Simulation summary

Task: estimate the DFT (r2SCAN) result for Ta6SnSb in Pm-3.
Answer: main component Vzz of the EFG tensor at Ta -7.21 ×10²¹ V/m², ηQ(Ta) 0.93, unsigned quadrupole coupling constant (QCC) of Ta 552 MHz, position of the highest-frequency peak in the tantalum NQR spectrum 107 MHz, main component Vzz of the EFG tensor at Sn 0.00 ×10²¹ V/m² and main component Vzz of the EFG tensor at Sb 0.00 ×10²¹ V/m²

Q: What does DFT (r2SCAN) give for Ca3HfNb3N8 in R-3m?
A: The total DOS at the Fermi energy calculated with SOC is 0.16 per eV per atom and the cohesive energy with SOC is 6.02 eV/atom.

Q: What does r²SCAN+U give for BiCoPaO5 in C2/c?
A: The me* is 2.30 m_0.

Q: What does DFT (r2SCAN) give for MnTa4C2S4 in P2/m?
A: The second-order elastic constant C11 is 273 GPa, the second-order elastic constant C12 is 69.6 GPa, the second-order elastic constant C13 is 65.7 GPa, the second-order elastic constant C22 is 269 GPa, the second-order elastic constant C23 is 65.7 GPa and the second-order elastic constant C33 is 183 GPa.

Task: estimate the DFT (r2SCAN) result for VWSi4 in C2/m.
Answer: G-modulus 174 GPa, Young's modulus of elasticity 410 GPa, Poisson ratio 0.17, density ρ 7.39 g/cm³, K 208 GPa and elastic anisotropy (universal index) 0.81

Q: What does r²SCAN+rVV10 give for Ba2Sc2P2O in I4/mmm?
A: The second-order elastic constant C11 is 137 GPa, the second-order elastic constant C12 is 31.7 GPa, the second-order elastic constant C13 is 11.1 GPa, the second-order elastic constant C33 is 29.9 GPa, the second-order elastic constant C44 is 10.7 GPa and the second-order elastic constant C66 is 53.8 GPa.

Task: estimate the DFT (r2SCAN) result for Na3PuO4(OH)2 in Fdd2.
Answer: valence band effective density of states Nv at room temperature 2.1e+21 per cm³, ΔE to next VB (same spin) 0.00 eV and absolute VBM↑–VBM↓ separation 0.03 eV

Task: estimate the r²SCAN+rVV10 result for Rb2AuSb in Cmcm.
Answer: me* along c 0.26 m_0, electron effective mass along [100] 0.56 m_0 and me*[010] 0.66 m_0

Task: estimate the r²SCAN+rVV10 result for RaHCl in P4/nmm.
Answer: position of the highest-frequency peak in the chlorine NQR spectrum 0.843 MHz

Q: What does DFT (r2SCAN) give for NiRu3As4 in Pm?
A: The lightness (L*) is 75, the CIE 1976 a* coordinate is 0.00, the CIELAB b* (+ yellow, − blue) is 1 and the C* value in CIELAB color space is 1.

Q: What does DFT (r2SCAN) give for SrCa3Ga2 in Pmc2_1?
A: The formation enthalpy is -0.36 eV/atom.

Q: What does r²SCAN+U shifted to the HSE06 gap give for Na2CdNiCl6 in R3?
A: The photon energy hν at the 1 per micron onset of direct absorption is 4.30 eV, the computed energy difference ΔE (absorption onset minus band gap) is 0.07 eV, the photon energy hν at the 10 per micron onset of direct absorption is 4.47 eV, the α_dir(589 nm) is 0.00 per μm and the photovoltaic efficiency limit of a 0.5 μm film from direct optical transitions is 0.0 %.

Q: What does DFT (r2SCAN) give for LaTiO2N in P2_1?
A: The energy offset between the first and second valence bands is 0.25 eV.

Q: What does DFT (r2SCAN) give for La8PtGa2 in C2/m?
A: The average La Bader charge is 0.73 e, the average Pt Bader charge is -2.27 e and the average Ga Bader charge is -1.77 e.

Task: estimate the DFT (r2SCAN) result for Sr2Pd4InSn in P-3m1.
Answer: absorptive part of the interband relative permittivity at 0.5 eV 25, absorptive part of the interband relative permittivity at 0.75 eV 10, absorptive part of the interband relative permittivity at 1 eV 7.1, absorptive part of the interband relative permittivity at 1.25 eV 7.7, absorptive part of the interband relative permittivity at 1.5 eV 4.1 and absorptive part of the interband relative permittivity at 2 eV 6.1

Task: estimate the DFT (r2SCAN) result for Mg3Ir2Si in Fd-3m.
Answer: main component Vzz of the EFG tensor at Mg -3.01 ×10²¹ V/m², ηQ(Mg) 0.35, unsigned quadrupole coupling constant (QCC) of Mg 14.5 MHz, position of the highest-frequency peak in the magnesium NQR spectrum 4.25 MHz, main component Vzz of the EFG tensor at Si -2.15 ×10²¹ V/m² and ηQ(Si) 0.00